DFT results

- WIr/Si(110) stack: r²SCAN with HSE06 band edges (remark: this method failed its lab check) E_c − E_F at the interface 0.50 eV, E_F − E_v at the interface 0.62 eV
- Gd/AlGaSb2(110) stack: r²SCAN with HSE06 band edges (remark: this method failed a lab check: a barrier's change between two contacts on one III–V crystal; this method failed a lab check: a barrier's change between two nitrides or other such compounds on Si or Ge; 4f levels left out) E_c − E_F at the interface 0.19 eV, E_F − E_v at the interface 0.66 eV
- hexagonal InGaO3(0001) with an orthorhombic CaTi2O4(001) overlayer: r²SCAN+rVV10 with HSE06 band edges (remark: this method failed a lab check: a barrier's change between two metals on one substrate) E_c − E_F at the interface -0.58 eV, E_F − E_v at the interface 3.88 eV
- V3Pd/InAlAs2(001) stack: r²SCAN with HSE06 band edges (remark: this method failed its lab check) E_c − E_F at the interface 0.60 eV, E_F − E_v at the interface 0.76 eV
- Lu3Si5/F-terminated diamond(111) stack: r²SCAN with HSE06 band edges (remark: this method failed its lab check) E_c − E_F at the interface 1.19 eV, E_F − E_v at the interface 4.11 eV
- IrSi/Si(100) stack, with interfacial As: r²SCAN with HSE06 band edges (remark: this method failed its lab check) E_c − E_F at the interface 0.55 eV, E_F − E_v at the interface 0.57 eV
- tetragonal CdZnTe2(100) [zincblende (110)] with an orthorhombic SrSn(111) overlayer: r²SCAN+rVV10 with HSE06 band edges (remark: this method failed a lab check: a barrier's change between two metals on one substrate) E_c − E_F at the interface 0.97 eV, E_F − E_v at the interface 0.56 eV
- R-3m Bi(0001) on Pn-3m SiC2N4(111): r²SCAN+rVV10 with HSE06 band edges (remark: this method failed a lab check: a barrier's change between two metals on one substrate) E_c − E_F at the interface 3.21 eV, E_F − E_v at the interface 2.35 eV
- ScRu/6H-SiC(000-1) stack: r²SCAN with HSE06 band edges (remark: this method failed its lab check) E_c − E_F at the interface 1.65 eV, E_F − E_v at the interface 1.26 eV
- VPt/CdZnTe2(001) stack: r²SCAN with HSE06 band edges (remark: this method failed its lab check) E_c − E_F at the interface 0.84 eV, E_F − E_v at the interface 0.64 eV
- MoSi2/GaP(100) stack: r²SCAN with HSE06 band edges (remark: this method failed a lab check: a barrier's change between two contacts on one III–V crystal; this method failed a lab check: a barrier's change between two nitrides or other such compounds on Si or Ge) E_c − E_F at the interface 1.04 eV, E_F − E_v at the interface 1.20 eV
- Pt/CdZnTe2(110) stack: r²SCAN with HSE06 band edges (remark: this method failed a lab check: a barrier's change between two contacts on one III–V crystal; this method failed a lab check: a barrier's change between two nitrides or other such compounds on Si or Ge) E_c − E_F at the interface 0.68 eV, E_F − E_v at the interface 0.80 eV
- Fm-3m Ni(110) on F-43m CdSe(110): r²SCAN+rVV10 with HSE06 band edges (remark: this method failed a lab check: a barrier's change between two metals on one substrate) E_c − E_F at the interface -0.27 eV, E_F − E_v at the interface 1.66 eV
- I4/mcm Ir3Si(001) on Pcca BiGaO3(001): r²SCAN+rVV10 with HSE06 band edges (remark: this method failed a lab check: a barrier's change between two metals on one substrate) E_c − E_F at the interface 1.16 eV, E_F − E_v at the interface 1.79 eV
- orthorhombic LaOS(111) with a MAX-phase Ti2AlN(0001) overlayer: r²SCAN+rVV10 with HSE06 band edges (remark: this method failed a lab check: a barrier's change between two metals on one substrate) E_c − E_F at the interface 2.42 eV, E_F − E_v at the interface 0.10 eV
- orthorhombic SrCaSn(001) with a NaCl-type NdS(100) overlayer: r²SCAN+rVV10 with HSE06 band edges (remark: this method failed a lab check: a barrier's change between two metals on one substrate; 4f levels left out) E_c − E_F at the interface 0.43 eV, E_F − E_v at the interface 0.19 eV